Calculated properties

BLYP run on InF3 (space group Pm-3m), on the lattice of ScF3 finished: CBM effective mass = 0.42 m_e
GGA-PBEsol run on SiO2 (space group Ima2) finished: CBM effective mass = 0.61 m_e [expt.: SiO2 (amorphous): electron mass = 0.5 m_e (film, tunnelling effective mass, thermally grown thin oxide, Fowler-Nordheim tunnelling)]